Simulation summary

Within PBEsol on r²SCAN+rVV10 geometries, an isolated slab with 6 metal-atom layers built from bulk P42/nmc ZrO2 in the (101) orientation (indexed on a 3.6 × 3.6 × 5.2 Å cell, bare, doped with 2 Lu for Zr and 1 O vacancy per 45 Å² cell, dopants in the outermost cation layer) (remark: the same calculation in r2SCAN+rVV10 missed its lab check; the doped film is only metastable with the dopants in the middle) is found to have an energy change on moving Lu from the film's middle to the site, negative if favorable of -0.337 eV per Lu.